Relaxed structures from a DFT study of randomly placed F atoms on Ni sites in Ni2Al3 (P-3m1); 6.0 per 100 lattice sites, or 15% of the Ni sites

They can include metastable forms, forms that only their symmetry keeps from distorting, and reference structures, such as a clean host or a free molecule. Many lattices were held, and may come from another functional. Learned potentials proposed many of the starting structures, and made any amorphous part.

A periodic cell (120 Al, 12 F and 68 Ni atoms), relaxed in PBEsol with the lattice free:
200
Lattice="-6.0307 10.4666 4.877 12.1369 7.0134 0.0171 -2.0289 3.4816 -14.6384" pbc="T T T"
Al -2.029 3.488 -14.626
Ni 8.054 9.327 -13.953
Ni 2.043 5.821 -13.937
Al -0.018 4.613 -12.957
Al -2.037 8.115 -12.981
Al 6.232 8.056 -12.953
F 4.631 9.959 -12.957
Al 4.083 11.784 -12.95
Al 2.03 8.106 -12.904
Al 8.029 11.638 -12.937
Al 2.044 5.436 -11.546
Al -2.05 5.563 -11.458
Al 8.084 9.312 -11.49
Al -4.187 9.444 -11.466
Al -0.093 9.48 -11.482
Al 2.023 12.799 -11.478
Al 6 12.763 -11.493
Al 3.956 9.208 -11.387
F 1.605 7.189 -11.057
F -2.57 7.269 -10.57
Ni -0.064 4.629 -10.46
Ni 6.056 8.132 -10.511
Ni -4.03 11.646 -10.469
Ni 4.007 11.632 -10.454
Ni 8.011 11.568 -10.49
Ni 0.029 11.665 -10.504
Ni -1.987 15.147 -10.515
Ni 2.046 15.139 -10.484
Ni 6.058 15.153 -10.481
Ni 4.093 18.648 -10.471
Al 7.902 13.867 -9.967
Al 2.085 17.462 -9.85
Al 0.141 6.973 -9.828
Al 6.014 10.449 -9.803
Al -6.032 10.457 -9.761
Al -2.024 10.542 -9.843
Al 2.008 10.459 -9.808
Al 10.062 10.476 -9.784
Al -4.016 13.995 -9.821
Al 0.032 13.975 -9.784
Al 4.026 13.958 -9.811
Al 4.138 6.951 -9.699
Ni -0.076 9.32 -9.102
Ni 8.087 9.32 -9.056
Ni -6.043 12.778 -9.072
Ni -2.012 12.834 -9.097
Ni 2.037 12.811 -9.051
Ni 0.046 16.312 -9.079
Ni 4.081 16.306 -9.065
Ni 4.063 9.293 -9.019
Ni 6.051 12.797 -9.035
F 1.597 6.739 -8.604
F -3.56 8.65 -8.295
F -2.209 6.507 -8.224
Al -0.017 4.429 -8.081
Al 2.075 8.468 -8.054
Al 7.912 11.523 -8.055
Al 0.028 11.661 -8.103
Al -4.037 11.826 -8.061
Al -1.916 15.145 -8.109
Al 2.063 15.138 -8.057
Al 4.043 18.636 -8.064
Al 6.093 8.211 -8.044
Al -1.796 8.284 -7.957
Al 4.033 11.629 -8.023
Al 5.875 15.05 -8.045
Al -1.991 12.828 -6.653
Al 0.029 2.225 -6.602
Al 2.062 5.751 -6.623
Al 6.347 5.974 -6.594
Al 8.152 9.29 -6.595
Al 0.047 9.352 -6.587
Al -6.103 12.792 -6.619
Al 6.072 12.819 -6.582
Al 0.044 16.285 -6.602
Al 4.031 16.344 -6.6
Al -2.046 5.797 -6.493
Al -4.074 9.287 -6.524
Al 4.145 9.335 -6.493
Al 2.059 12.839 -6.543
Ni 0.018 4.673 -5.714
F 4.827 5.509 -5.683
Ni 2.033 8.087 -5.721
Ni -4.037 11.598 -5.68
Ni -0.013 11.632 -5.732
Ni -1.976 15.142 -5.661
Ni -1.978 8.169 -5.562
Ni 6.148 8.219 -5.569
Ni 10.16 8.174 -5.59
Ni 4.079 11.669 -5.57
Ni 8.149 11.683 -5.649
Ni 2.057 15.157 -5.593
Ni 6.109 15.17 -5.647
Ni 4.062 18.622 -5.611
Al 2.081 10.488 -5.113
Al 0.051 13.967 -5.052
Al -0.005 6.973 -5.016
Al 4.09 7.09 -4.962
Al -2.037 10.472 -5.028
Al -1.989 3.49 -4.901
Al -4.007 6.999 -4.906
Al 8.145 7.007 -4.902
Al 6.115 10.531 -4.933
Al -4.024 13.939 -4.92
Al 4.058 13.989 -4.929
Al 2.05 17.481 -4.892
Al 6.087 17.472 -4.887
Al 2.01 3.521 -4.842
Ni 0.008 2.355 -4.189
Ni 2.044 5.845 -4.19
Ni 0.07 9.334 -4.165
Ni 8.144 9.357 -4.185
Ni -6.047 12.756 -4.204
Ni -1.989 12.845 -4.212
Ni 6.15 12.869 -4.184
Ni 4.102 16.312 -4.19
Ni -1.995 5.834 -4.136
Ni -4.008 9.31 -4.138
Ni 0.078 16.236 -4.123
Al -0.144 11.567 -3.465
Al 1.842 8.065 -3.378
Al -1.982 15.108 -3.274
Al 3.877 4.6 -3.15
Al -0.009 4.699 -3.211
F 5.588 5.408 -3.188
Al -1.991 8.146 -3.164
Al 10.142 8.202 -3.163
Al 6.214 8.283 -3.206
Al -4.012 11.611 -3.222
Al 8.143 11.692 -3.185
Al 4.289 11.799 -3.198
Al 6.13 15.169 -3.18
Al 2.169 15.256 -3.19
Al 4.079 18.62 -3.179
F 3.236 9.105 -2.918
F 1.238 12.427 -2.774
Al 0.008 2.379 -1.718
Al 1.981 5.646 -1.677
Al -1.972 5.85 -1.691
Al -3.961 9.34 -1.701
Al -0.094 9.352 -1.671
Al 8.171 9.422 -1.731
F -0.647 11.286 -1.737
Al -2.129 12.838 -1.732
Al 6.209 12.891 -1.698
Al 4.166 16.326 -1.709
F 1.928 7.548 -1.641
Al 4.347 9.528 -1.601
Al 2.445 13.013 -1.618
Al 6.021 5.813 -1.382
Ni 6.084 8.2 -0.826
Ni 0.02 4.69 -0.728
Ni 3.965 4.676 -0.667
Ni -1.928 8.183 -0.689
Ni 10.161 8.202 -0.718
Ni -3.957 11.667 -0.711
Ni 4.113 11.67 -0.726
Ni 8.166 11.706 -0.702
Ni 2.097 15.135 -0.702
Ni 6.167 15.185 -0.708
Al 8.129 7.022 -0.197
Al -1.999 3.499 -0.005
Al 6.067 3.522 -0.029
Al -3.959 7.012 0.023
Al 4.024 7.011 0.042
Al -5.993 10.487 0.004
Al 6.175 10.559 0.04
Al 0.111 13.835 -0.006
Al 2.012 3.441 0.06
Al 2.061 10.495 0.113
Al 4.212 14.026 0.097
Al 0.041 6.977 0.205
Al -2.009 10.506 0.228
Ni -4.012 9.329 0.719
Ni 0.035 9.319 0.712
Ni 4.134 9.314 0.728
Ni 8.104 9.312 0.675
Ni 2.154 12.846 0.732
Ni 6.163 12.845 0.71
Ni -1.975 12.878 0.689
Ni 4.115 16.342 0.715
Ni -0.017 2.34 0.761
Ni 2.047 5.733 0.834
Ni -1.991 5.809 0.758
Al 2.07 8.199 1.604
Al 0.056 11.659 1.634
Al -1.992 8.19 1.729
Al 8.13 11.633 1.725
Al -4.035 11.684 1.722
Al 4.142 11.654 1.723
Al 2.28 15.084 1.739
Al 6.15 15.169 1.727
Al 0.065 9.353 3.122
Al 2.049 12.786 3.142
Al 6.123 12.841 3.15
Al -4.014 9.328 3.152
Al -1.976 12.819 3.152
Al 4.172 16.352 3.159
Ni 2.075 15.136 4.124
Ni -4.025 11.639 4.15

A periodic cell (120 Al, 12 F and 68 Ni atoms), relaxed in PBEsol with the lattice free:
200
Lattice="4.0476 -6.9457 9.7588 -12.1399 -6.9674 -0.0169 6.0799 -10.4919 -9.815" pbc="T T T"
Al 6.072 -10.513 -9.763
Al 0.007 -14.022 -9.573
F -3.146 -14.876 -9.053
Ni 4.065 -11.693 -9.086
Al -4.181 -16.317 -8.218
Al 2.131 -12.852 -8.074
Al 4.025 -9.401 -8.091
Al -4.008 -18.654 -6.753
Al -6.097 -15.061 -6.74
Al 0.043 -11.949 -6.636
Al 4.107 -11.663 -6.594
Al 2.02 -15.11 -6.52
Al -1.958 -15.091 -6.372
F 0.309 -10.057 -6.383
Ni -4.049 -16.282 -5.81
Ni 0 -16.338 -5.666
Ni -6.103 -12.776 -5.677
Ni -2.037 -12.761 -5.676
Ni 6.145 -12.825 -5.673
Ni 4.094 -9.212 -5.7
Ni 2.058 -12.793 -5.611
Al -4.091 -13.955 -5.161
Al 6.077 -10.479 -5.176
Al -2.039 -17.492 -5.149
Al 4.092 -13.937 -5.098
Al -2.126 -10.465 -5.054
Al 2.182 -10.472 -5.07
Al 0 -13.967 -4.868
Al -8.065 -13.905 -4.916
Al 0.028 -7.062 -4.933
Ni -4.055 -18.56 -4.312
Ni -6.032 -15.144 -4.273
Ni 0.047 -18.577 -4.185
Ni 6.04 -15.095 -4.21
Ni -4.055 -11.68 -4.237
Ni -8.094 -11.613 -4.218
Ni -1.994 -8.222 -4.239
Ni 2.09 -8.217 -4.199
Al -1.943 -19.766 -3.459
F -0.097 -10.98 -3.375
Al -4.156 -16.341 -3.312
Al 0.057 -16.289 -3.293
F -2.456 -15.401 -3.26
Al 1.994 -12.886 -3.286
Al -2.112 -12.783 -3.275
F 4.184 -11.078 -3.289
Al -1.986 -5.845 -3.286
Al 4.165 -16.33 -3.227
F 2.305 -15.613 -3.226
Al 6.279 -12.905 -3.234
Al -6.067 -12.815 -3.237
Al -8.068 -9.295 -3.211
Al -4.087 -9.328 -3.228
Al 0.079 -9.087 -3.186
Al 4.118 -9.141 -3.183
Al 2.059 -5.892 -3.196
Al -2.161 -22.145 -1.776
F -2.48 -19.4 -1.769
Al -4.15 -18.49 -1.764
Al 0.049 -18.48 -1.761
Al -5.987 -15.116 -1.768
Al -8.082 -11.591 -1.793
Al -4.067 -11.619 -1.783
Al -2.041 -8.423 -1.779
Al -10.137 -8.328 -1.763
Al 0.224 -4.51 -1.762
Al 4.189 -18.562 -1.75
Al 6.055 -15.141 -1.714
Al -6.087 -8.161 -1.75
Al 2.095 -8.158 -1.657
F 1.875 -20.478 -1.626
Al 4.103 -11.661 -1.585
Al -0.014 -11.617 -1.626
Al -1.987 -15.128 -1.542
Al 2.029 -15.132 -1.502
F -1.905 -6.531 -1.543
Ni 2.038 -12.785 -0.889
Ni -0.005 -16.28 -0.808
Ni 4.076 -16.311 -0.751
Ni 8.082 -16.259 -0.754
Ni -6.052 -12.786 -0.791
Ni -1.999 -12.805 -0.844
Ni 6.093 -12.785 -0.788
Ni -8.093 -9.306 -0.761
Ni -4.047 -9.28 -0.764
Ni 2.073 -5.73 -0.781
Ni -4.037 -16.29 -0.735
Ni -0.005 -9.265 -0.692
Ni 4.096 -9.284 -0.713
Ni -6.14 -5.788 -0.692
Ni -0.014 -2.328 -0.718
Al -8.074 -13.933 -0.191
Al -6.071 -17.403 -0.052
Al -6.084 -10.48 -0.106
Al -2.035 -10.453 -0.052
Al 2.05 -10.411 -0.136
Al -4.108 -6.973 -0.072
Al 0.164 -7.005 -0.075
Al -0.401 -20.722 -0.031
Al 2.059 -17.457 0.006
Al 6.099 -17.471 0.006
Al -4.052 -13.944 -0.046
Al 0.023 -13.945 0.038
Al 4.067 -13.948 -0.016
Al -10.096 -10.42 0.025
Al -2.007 -3.546 -0.046
Al -2.066 -17.413 0.138
Al 8.01 -13.928 0.141
Al -8.039 -7.027 0.063
Ni -2.162 -22.099 0.606
Ni -0.011 -18.527 0.636
Ni -4.023 -11.623 0.633
Ni -10.077 -8.071 0.637
Ni 4.053 -18.656 0.67
Ni -4.133 -18.539 0.707
Ni -6.096 -15.079 0.678
Ni -2.027 -15.073 0.747
Ni 6.016 -15.133 0.733
Ni -8.093 -11.661 0.657
Ni 0.019 -11.613 0.706
Ni 4.013 -11.597 0.742
Ni -6.043 -8.16 0.685
Ni -4.015 -4.695 0.697
Ni 0.041 -4.725 0.684
Ni 2.072 -15.116 0.795
F -2.142 -7.454 1.503
Al -2.162 -19.684 1.632
Al 4.063 -16.297 1.631
Al -6.065 -12.767 1.636
Al -2.001 -12.766 1.65
Al 2.036 -12.722 1.648
Al -4.186 -9.42 1.649
F 2.16 -7.582 1.647
Al 1.998 -19.545 1.662
Al -0.008 -16.251 1.673
Al -4.1 -16.224 1.702
Al 6.009 -12.686 1.683
Al 0.023 -9.458 1.694
Al -8.054 -9.358 1.651
Al 4.215 -9.378 1.722
Al -2.029 -5.575 1.734
Al 2.081 -5.649 1.722
Al -0.001 -2.361 1.706
Al -5.941 -5.871 1.752
Al -4.107 -18.554 3.134
Al -0.102 -18.57 3.071
Al -2.036 -15.088 3.136
Al 1.888 -15.003 3.131
Al 6.274 -14.919 3.102
Al -4.007 -11.686 3.081
Al -8.04 -11.648 3.147
Al -6.066 -8.179 3.132
Al -6.06 -15.059 3.159
Al 0.027 -11.709 3.173
Al 4.023 -11.629 3.195
Al -1.976 -8.141 3.241
Al 0.053 -4.682 3.166
Al 2.066 -8.156 3.354
Ni -8.068 -9.329 4.047
Ni -3.976 -9.318 4.018
Ni -0.057 -16.251 4.11
Ni -4.058 -16.249 4.142
Ni -6.055 -12.773 4.074
Ni -1.992 -12.791 4.104
Ni 2.048 -12.802 4.115
Ni 0.025 -9.278 4.079
Ni 4.053 -9.274 4.144
Ni 6.045 -12.768 4.161
Ni -1.952 -5.816 4.159
Ni 2.06 -5.782 4.204
Al -4.012 -6.973 4.631
Al -2.037 -17.428 4.836
Al -4.027 -13.938 4.847
Al -10.082 -10.451 4.826
Al -6.006 -10.453 4.784
Al 0.025 -6.951 4.847
Al 0.015 -13.96 4.879
Al -8.085 -13.913 4.88
Al -1.967 -10.472 4.861
Al 2.037 -10.462 4.882
Al 6.055 -10.44 4.919
Ni -3.975 -11.617 5.471
Ni -6.067 -15.053 5.606
Ni -2.025 -15.106 5.557
Ni -8.045 -11.587 5.643
Ni 0.047 -11.628 5.626
Ni 4.032 -11.64 5.612
Ni -2.048 -8.109 5.643
Ni 2.019 -8.11 5.663
Al -6.035 -12.75 6.417
Al -4.026 -9.267 6.402
Al -1.926 -12.861 6.5
Al 0.029 -9.254 6.562
Al 3.987 -9.239 6.568
Al 1.939 -5.786 6.605
Al -3.77 -11.723 7.859
Al -0.209 -11.479 8.041
Al 1.995 -8.093 8.081
F -5.492 -12.299 8.152
Ni -0.011 -9.308 9.063

A periodic cell (120 Al, 12 F and 68 Ni atoms), relaxed in PBEsol with the lattice free:
200
Lattice="4.0248 -7.014 9.7877 10.0269 -3.489 -9.7601 10.0512 10.5097 4.8902" pbc="T T T"
Al 10.044 -3.484 -9.7
Al 10.11 -1.381 -6.59
Ni 14.016 1.148 -5.669
Ni 12.064 -2.383 -5.584
Ni 8.066 -2.308 -5.567
Al 17.981 3.601 -4.94
Al 10.051 -3.568 -4.799
Al 12.08 -0.14 -4.763
Al 8.014 -0.031 -4.807
Al 14.017 3.287 -4.712
Ni 6.02 -1.157 -4.155
Ni 11.984 2.235 -4.15
Ni 12.065 -4.689 -4.147
Ni 10.069 -1.29 -4.142
Ni 14.117 -1.2 -4.149
Ni 16.05 2.312 -4.128
Ni 18.067 5.893 -4.142
F 8.545 1.4 -3.597
Al 18.067 1.444 -3.152
Al 10.018 -5.87 -3.15
Al 14.058 -5.853 -3.132
Al 8.031 -2.353 -3.128
Al 12.112 -2.405 -3.132
Al 15.922 -2.447 -3.116
Al 10.305 0.937 -3.111
Al 14.046 1.077 -3.144
Al 16.323 4.58 -3.097
Al 20.051 4.702 -3.144
Al 8.007 2.387 -1.757
Al 8.03 -4.672 -1.703
Al 12.029 -4.714 -1.701
Al 10.084 -1.251 -1.674
Al 14.04 -1.137 -1.675
Al 12.106 2.338 -1.685
Al 15.985 2.337 -1.687
Al 14.129 5.904 -1.656
Al 18.146 5.927 -1.675
Al 16.077 -4.697 -1.551
Al 6.032 -1.215 -1.625
Ni 16.116 -2.25 -0.779
Ni 6.054 1.245 -0.809
Ni 10.068 1.202 -0.768
Ni 18.092 1.181 -0.763
Ni 12.089 4.705 -0.828
Ni 14.015 -5.868 -0.724
Ni 10.039 -5.841 -0.703
Ni 3.975 -2.368 -0.702
Ni 8.074 -2.35 -0.685
Ni 12.073 -2.343 -0.687
Ni 14.048 1.17 -0.676
Ni 16.063 4.701 -0.72
Ni 20.103 4.669 -0.685
Al 4.026 -0.006 -0.2
Al 8.045 -0.02 -0.183
Al 9.982 3.545 -0.187
Al 14.098 -3.512 -0.124
Al 18.074 3.539 -0.093
Al 12.018 -7.039 -0.009
Al 10.09 -3.534 0.019
Al 6.053 -3.433 0.001
Al 12.05 -0.006 0.031
Al 20.088 0.043 0.038
Al 16.096 0.068 -0.03
Al 14.051 3.534 0.035
Al 16.099 7.036 0.039
Al 12.092 7.045 0.063
Ni 8.03 -4.653 0.723
Ni 12.108 -4.685 0.744
Ni 2.049 -1.163 0.713
Ni 18.115 -1.16 0.744
Ni 8.008 2.246 0.675
Ni 4.035 2.286 0.708
Ni 16.067 2.387 0.716
Ni 20.082 2.363 0.718
Ni 18.072 5.836 0.736
Ni 10.052 5.872 0.714
Ni 14.097 5.877 0.726
Ni 14.053 -8.184 0.759
Ni 10.023 -1.167 0.777
Ni 14.118 -1.172 0.766
Ni 11.994 2.356 0.785
F 6.572 4.921 1.257
Al 11.965 4.674 1.511
Al 16.105 -2.109 1.62
Al 9.984 1.144 1.571
Al 12.041 -9.295 1.747
Al 13.984 -5.962 1.657
Al 17.966 -5.993 1.732
Al 10.008 -5.87 1.724
Al 8.185 -2.447 1.738
Al 12.134 -2.358 1.688
F 5.959 -0.689 1.675
Al 2.082 1.129 1.693
Al 6.038 1.225 1.679
Al 14.113 1.226 1.711
Al 22.067 1.201 1.735
Al 18.056 1.369 1.667
Al 8.345 4.444 1.712
Al 16.081 4.685 1.722
Al 14.065 8.211 1.726
Al 3.862 -2.42 1.753
F 16.054 -3.847 2.031
Al 18.058 -0.774 3.053
Al 9.847 6.035 3.136
Al 10.052 -8.159 3.202
Al 8.036 -4.7 3.201
Al 11.794 -4.532 3.169
Al 10.133 -1.387 3.202
Al 1.981 -1.166 3.18
Al 13.891 -0.977 3.183
Al 4.061 2.24 3.194
Al 12.12 2.283 3.18
Al 20.067 2.316 3.2
Al 7.848 2.384 3.219
Al 16.026 2.409 3.205
F 12.548 4.878 3.21
Al 6.017 5.887 3.198
Al 14.189 5.923 3.172
Al 12.025 9.336 3.172
Al 15.821 -5.109 3.33
F 9.447 1.378 3.349
F 16.838 -2.084 3.427
Al 6.046 -1.263 3.388
F 12.892 -5.935 3.758
F 19.36 -1.544 4.013
Ni 9.954 -5.864 4.208
Ni 6.011 -5.846 4.198
Ni 4.035 -2.362 4.169
Ni 8.055 -2.392 4.163
Ni 12.133 -2.353 4.162
Ni 6.087 1.134 4.239
Ni 22.055 1.129 4.203
Ni 18.017 1.237 4.21
Ni 14.005 1.253 4.188
Ni 8.075 4.687 4.157
Ni 16.037 4.71 4.2
Ni 10.042 8.189 4.17
Al 7.992 -7.038 4.844
Al 14.182 -3.425 4.829
Al 10.217 3.71 4.841
Al 2.024 -3.505 4.897
Al 6.022 -3.543 4.936
Al 8.022 -0.118 4.94
Al 4.029 -0.048 4.862
Al 6.07 3.489 4.896
Al 18.063 3.55 4.877
Al 10.108 -3.578 5.036
Al 12.037 -0.006 4.986
Al 16.006 0.131 4.971
Al 12.031 6.991 4.962
Al 20.04 -0.015 5.054
Al 14.076 3.57 5.071
Ni 4.013 -4.685 5.616
Ni 8.018 -4.687 5.623
Ni 10.039 -1.198 5.629
Ni 14.103 -1.142 5.63
Ni 20.067 2.338 5.624
Ni 12.035 2.379 5.574
Ni 10.01 5.922 5.588
Ni 6.016 -1.206 5.718
Ni 16.077 2.401 5.65
Ni 14.14 5.917 5.651
F 17.665 -2.107 5.8
F 8.686 2.142 6.355
Al 12.091 4.742 6.547
Al 9.807 -5.977 6.632
Al 6.023 -5.869 6.631
Al 15.932 -2.466 6.566
Al 7.987 -2.408 6.623
Al 12.133 -2.362 6.578
Al 10.258 1.104 6.597
Al 14.011 1.25 6.62
Al 18.074 1.273 6.634
Al 16.111 4.705 6.636
Al 9.782 -1.028 8.036
Al 14.299 -1.009 8.033
Al 10.112 5.856 8.045
Al 3.996 -4.714 8.068
Al 7.977 -4.648 8.072
Al 8.078 2.367 8.126
Al 12.05 2.441 8.06
Al 16.045 2.354 8.07
Al 14.086 5.804 8.088
F 11.496 -1.483 8.653
Ni 10.078 1.23 9.029
Ni 6.007 -5.857 9.072
Ni 8.046 -2.36 9.101
Ni 14.078 1.177 9.063
Ni 18.101 1.162 9.062
Ni 12.061 4.692 9.065
Al 6.007 -3.525 9.696
Al 8.074 -0.019 9.75
Al 12.091 0.029 9.708
Al 10.036 -3.505 9.787
Al 14.049 3.504 9.803
Ni 12.039 2.322 10.523
Ni 16.077 2.345 10.495
Al 10.082 1.08 11.409
Al 14.111 1.218 11.467
Al 12.209 2.407 12.943
